Calculations on Cu4RbBr5 (F-43m) with HSEsol yield a formation energy from the elements of -0.7 eV/atom.
With r2SCAN+rVV10, we obtain for Pb2KRbS3 (Cc) a B0 of 20 GPa.
Calculations on MnBaN3 (Pbcm) with DFT-r2SCAN yield a theoretical density of 4.95 g/cm3, an E_compound − E_competing phases of 228 meV atom⁻¹ and a cohesive energy Ec of 4.35 eV/atom.
With DFT-r2SCAN, we obtain for CuMnGe (P4/nmm) a formation energy from the elements of -0.1 eV/atom.
Calculations on UYSe5 (P4_2mc) with DFT-r2SCAN yield a volume per atom of 23 Å3/atom.
Calculations on Fe4CoMgO8 (R3m) with G₀W₀@HSE06 yield a smallest direct QP gap between same-spin bands from one-shot GW on HSE06 of 3.16 eV, a spin splitting of the conduction band edge (HSE06+G0W0) of 0.47 eV, an Eg (G0W0/HSE06) of 2.69 eV and a VBM exchange splitting ΔEex (G₀W₀/HSE06) of 1.02 eV.
Calculations on Pd2Ru (P4/nmm) with DFT-PBE yield a magnetic moment per atom of 0.0 μB per atom.
With r2SCAN+rVV10, we obtain for Mg3FeO5H (P-3m1) a calculated direct gap Eg^dir of 1.65 eV.